Simulation summary

At the PBEsol ΔSCF on r2SCAN+rVV10 geometries level, a Si atom (bonded to 3 H, and to 2 Ti of the surface) of intact adsorbed SiH3 on pristine TiN (100) facet (adsorbate coverage of 0.86 per nm²) (remark: not checked against measurements) shows a work-function-corrected Si 2p3/2 binding energy shift vs. Si with 4 bonded H neighbours in SiH₄ vapour (Φ of the adsorbate-free surface added) of -4.40 eV. According to PBEsol ΔSCF on r2SCAN+rVV10 geometries, a Si atom (bonded to 3 Cl and Si) of intact adsorbed Si2Cl6 on amorphous HfO₂ with a surface OH density of 6.7 nm⁻² (adsorbate coverage of 0.84 per nm²) (remark: not checked against measurements; one small patch, and a learned potential made the glass; at best metastable, as a reacted form is lower) has a ΔBE(Si 2p3/2) vs. Si bonded to 3 Cl and Si in Si₂Cl₆(g) of -2.69 eV. At the PBEsol ΔSCF on r2SCAN+rVV10 geometries level, a Si atom (in ClH2Si; bonded to 2 H and Cl, and to 2 Cu of the surface) of reacted SiH2Cl2 (split into ClH2Si (on Cu) and Cl (on Cu)) on adsorbate-free Cu(100) (adsorbate coverage of 0.99 per nm²) (remark: not checked against measurements; other products may be lower) shows a work-function-corrected Si 2p3/2 BE shift (adsorbate-free surface Φ added) relative to Si coordinated by 2 H and 2 Cl in gas-phase SiH₂Cl₂ of -3.63 eV. According to PBEsol ΔSCF on r2SCAN+rVV10 geometries, a Si atom (in SiH3; bonded to 3 H, and to S of the surface) of the adsorbed product of the step S-H* + SiH3(NiPr2) → S-SiH3* + HNiPr2 on SH/H-terminated Ge(100)-(2×1) (one of each per dimer, all SH on the same side of the dimer row) (adsorbate coverage of 0.78 per nm²) (remark: not checked against measurements; the product may have lower forms) has a ΔEB(Si 2p3/2) relative to gaseous SiH₃(NiPr₂) (reference Si bound to 3 H and N) of -0.78 eV. At the r2SCAN ΔSCF on r2SCAN+rVV10 geometries level, a Si atom (bonded to 3 Cl and Si, and to N of the surface; one of 2 alike) of intact adsorbed Si2Cl6 on adsorbate-free β-Si₃N₄(0001) (adsorbate coverage of 0.67 per nm²) (remark: not checked against measurements; the surface is metastable, as it has a lower form; partly dissociated, with a bond stretched by over 18%; at best metastable, as a reacted form is lower) shows a ΔBE(Si 2p3/2) vs. Si bonded to 3 Cl and Si in Si₂Cl₆(g) of -1.46 eV, an initial-state contribution to the Si 2p3/2 core-level shift relative to Si bonded to 3 Cl and Si in gas-phase Si₂Cl₆ of -0.05 eV and a core-hole screening contribution to the Si 2p3/2 binding energy shift with respect to Si bound to 3 Cl and another Si in gaseous Si₂Cl₆ of -1.41 eV. At the r2SCAN ΔSCF on r2SCAN+rVV10 geometries level, a Si atom (bonded to 2 H and 2 Cl) of intact adsorbed SiH2Cl2 on AlN(0001), with three F for every four top Al atoms (coverage 1.00 per nm²) (remark: not checked against measurements; the slab has an unscreened polarization field; at best metastable, as a reacted form is lower; a bond of the surface opens) shows a Si 2p3/2 XPS chemical shift vs. Si bonded to 2 H and 2 Cl in SiH₂Cl₂ vapor of 0.07 eV, a Si 2p3/2 core-level shift in the initial-state approximation, referenced to Si with 2 H and 2 Cl bonded neighbours in gaseous SiH₂Cl₂ of 1.31 eV and a core-hole screening contribution to the Si 2p3/2 BE shift (referenced to Si with 2 H and 2 Cl bonded neighbors in SiH₂Cl₂ vapor) of -1.24 eV. At the PBEsol ΔSCF on r2SCAN+rVV10 geometries level, a Si atom (bonded to 4 F, and to N of the surface) of intact adsorbed SiF4 on NH₂/H-terminated Si(100)-(2×1) (one of each per dimer, all NH₂ on the same side of the dimer row) (adsorbate coverage of 0.85 per nm²) (remark: not checked against measurements) shows a Si 2p3/2 BE shift from Si with 4 bonded F neighbors in SiF₄ vapor of -3.68 eV. At the RPBE ΔSCF on r2SCAN+rVV10 geometries level, a Si atom (bonded to 2 F, and to 2 Si of the surface) of intact adsorbed SiF2 on bare, unpassivated NiSi(010) (space group No. 62, Pnma setting, b shortest) (adsorbate coverage of 0.89 per nm²) (remark: not checked against measurements; the thin slab distorts; the surface is metastable, as it has a lower form; at best metastable, as a reacted form is lower) shows a work-function-corrected Si 2p3/2 binding energy shift vs. Si with 2 bonded F neighbours in SiF₂ vapour (Φ of the adsorbate-free surface added) of -4.54 eV. At the PBEsol ΔSCF on r2SCAN+rVV10 geometries level, a Si atom (in C2H6Si; bonded to 2 C, and to 3 Rh of the surface) of the adsorbed product of the step SiMe3* → SiMe2* + Me* (earlier: SiMe3(NMe2) dissociates at its bond to NMe2) on adsorbate-free Rh(111) (adsorbate coverage of 1.01 per nm²) (remark: not checked against measurements; the product may have lower forms) shows a core-level Si 2p3/2 binding-energy shift (relative to Si bonded to N and 3 C in gaseous SiMe3(NMe2), after adding the adsorbate-free surface's work function) of -1.32 eV.